Simulation summary

crystal, symmetry, case, method, remark, ε(0), experiment
SnGeC2, Cmmm, -, DFT-r2SCAN, -, 11.5, -
Cl4CuNa3, I-42m, -, DFT-r2SCAN, -, 4.1, -
KRbCaZn2Se4, Cm, -, DFT-r2SCAN, -, 9.8, -
CuGeS4Y, I-4, -, DFT-r2SCAN, doubtful: it relaxed to a cell whose proportions differ from the given one's by over 8%, 13.7, -
AgNaSe4Y2, P2/m, at a pressure of 1 GPa, DFT-r2SCAN, -, 18.6, -
Zn4SSe2Te, I-42m, -1% uniaxial strain along [001], DFT-PBEsol, doubtful, 10.5, -
As2O6Sr, C2/m, using the SrV2O6 cell parameters, r2SCAN+D3(BJ)-ATM, -, 15.0, -
Ba2H3Br, P-3m1, -, DFT (LDA), -, 10.7, -
MgS4Zn3, Pm, -, r2SCAN+D3(BJ)-ATM, -, 7.8, -
CaO5Si2, C2/c, using the CaGe2O5 cell parameters, DFT-r2SCAN, -, 14.0, -
K2PbSTe, P21/m, +2.4% shear strain between [100] and [010], DFT-r2SCAN, -, 9.3, -
TiO2-II, Pbcn, +2.4% uniaxial strain along [010], DFT-r2SCAN, -, 62.6, "unstrained TiO2 (rutile, P42/mnm): static permittivity 100 (static)"
Zn2GeSiN4, I-4, -, DFT-PBEsol, -, 10.0, -
BaP2O6 (barium metaphosphate), P-31m, -, DFT-PBEsol, -, 10.5, -
KNa2CuO2, I4/mmm, -, DFT-r2SCAN, -, 9.3, -
N4Sr2TiZr, P4mm, using the Ba2ZrTiN4 cell parameters, DFT-r2SCAN, doubtful: two programs disagree under PBEsol, 38.8, -
O2S3Sb2Sr2, C2/m, under biaxial strain of -2.4% in the (001) plane, DFT-PBEsol, doubtful, 62.7, -
MgCdHgZnTe4, Pm, -, DFT-PBEsol, doubtful, 12.9, -
CsRbZnSe, F-43m, -, DFT-r2SCAN, -, 19.0, -
orthorhombic beryllium silicon nitride, Pna2_1, under biaxial strain of -0.8% in the (001) plane, DFT-PBEsol, -, 8.6, -
Ge2HfO4, P4_2/mbc, -, DFT-PBEsol, -, 18.2, -
MgTiRhTl, F-43m, -, DFT-PBEsol, doubtful, 44.5, -
LiAgTa2Se6, R3, -, DFT-PBEsol, doubtful: two programs disagree under PBEsol, 50.5, -
Cl3GeNa, R3c, under biaxial strain of +1.5% in the (0001) plane, DFT-PBEsol, -, 7.2, -
Al2Ca3Se6, R3, -, DFT-PBEsol, -, 9.7, -
Mg2O6SbY, R3, -, DFT-r2SCAN, -, 11.6, -
CsNaO4Os, I-4, -, r2SCAN+D3(BJ), -, 4.4, -
Ba2Sb2O2Te3, C2/m, -, DFT-PBEsol, doubtful, 53.6, -
Ba2CsO5Ta, Immm, using the RbBa2TaO5 cell parameters, DFT-r2SCAN, -, 29.7, -
I4LiNa3, I-42m, -, DFT-r2SCAN, -, 4.2, -
Al2Ga2S7Sr2Te, Cm, +1.2% [100] uniaxial strain, DFT-PBEsol, -, 10.1, -
Ba2GeO6Pb, P2_1, -, DFT-r2SCAN, -, 11.4, -